Computed values

hydroxylated m-HfO2(-111) surface (OH coverage: 2.3 nm⁻² terminal, 2.3 nm⁻² bridging), band of the bend of OH bonded to two Hf (the lower in wavenumber of 2 such; 3 modes per cell) at the reacting site before the step O-H* + TaCl5 → O-TaCl4* + HCl, A_cell = 1.3 nm²
functional: PBEsol
remark: not checked against measurements; rough, from few k-points
in-plane IR intensity per cell (x + y): 400 km/mol

α-cristobalite SiO2(101) with 4.9 single silanols per nm², band of the bend of OH bonded to Si (mixed with the Si-O stretch of O bonded to Mo and Si; 2 modes per cell) at the reacting site before the step O-Mo(NMe2)3* → O-MoH(NMe2)2* + MeN=CH2 (earlier: Mo(NMe2)4 binds at O-H and loses NMe2 as HNMe2), 1.6 nm² cell
functional: rev-vdW-DF2
remark: not checked against measurements
out-of-plane IR intensity per cell: 290 km/mol

Si(001)-2×1 surface without adsorbates, band of the bend of SiH bonded to three Si (2 modes per cell) at the reacting site after the step SiH4(g) → SiH3* + H* (at the two atoms of one dimer (bare Si and bare Si)), A_cell = 2.4 nm²
functional: r2SCAN+rVV10
remark: not checked against measurements; the product may have lower forms
out-of-plane IR intensity per cell: 0.2 km/mol

β-phase Si3N4 (0001) surface with areal densities of 6.0 NH2/nm² and 6.0 NH/nm², band of the skeletal bend at CH bonded to two C and Ru (mixed with the bend of CH bonded to two C and Ru; skeletal bend at Ru bonded to five C and N; the higher in wavenumber of 2 such; 2 modes per cell) at the reacting site after the step N-H* + RuCp2 → N-Ru(C5H5)* + CpH, A_cell = 1.5 nm²
functional: PBEsol
remark: not checked against measurements; the product may have lower forms
out-of-plane IR intensity per cell: 0.2 km/mol

bare Ru(0001), band of the Ru-C stretch of CH2 bonded to C and Ru (mixed with the skeletal bend at CH bonded to two C, Pt and Ru; one mode per cell) at the reacting site after the step Pt(MeCp)Me3 → C9H15Pt* + H* (Pt(MeCp)Me3 dissociates at a C-H bond of the ring's methyl), 1.0 nm² cell
functional: r2SCAN+rVV10
remark: not checked against measurements; the product may have lower forms
out-of-plane IR intensity per cell: 17 km/mol